[r2SCAN+rVV10] C₁₂H₁₄Cl₂ [P2₁/c]: electron DOS mass m_de = 1.5 m_0, 300 K effective density of conduction-band states N_C = 4.5e+19 cm⁻³, energy separation between the two lowest conduction bands = 0.30 eV, hole effective mass = 5.4 m_0, valence band DOS mass = 7.4 m_0, VB effective density of states at room temperature = 5e+20 cm⁻³
[r2SCAN+rVV10] Tl₂NdSmSe₄ [P2/m]: electron DOS mass m_de = 1.4 m_0, 300 K effective density of conduction-band states N_C = 4.3e+19 cm⁻³, energy separation between the two lowest conduction bands = 0.04 eV, hole effective mass = 0.28 m_0, valence band DOS mass = 0.29 m_0, VB effective density of states at room temperature = 4e+18 cm⁻³
[r2SCAN+rVV10] SrGaAlTe₄ [P4/nbm]: electron DOS mass m_de = 0.26 m_0, 300 K effective density of conduction-band states N_C = 3.4e+18 cm⁻³, energy separation between the two lowest conduction bands = 1.80 eV, hole effective mass = 0.62 m_0, valence band DOS mass = 1.9 m_0, VB effective density of states at room temperature = 6.5e+19 cm⁻³
[DFT (r2SCAN)] KNaHfO₃ [C2/c]: electron DOS mass m_de = 0.49 m_0, 300 K effective density of conduction-band states N_C = 8.7e+18 cm⁻³, energy separation between the two lowest conduction bands = 1.34 eV, hole effective mass = 4.3 m_0, valence band DOS mass = 5.2 m_0, VB effective density of states at room temperature = 3e+20 cm⁻³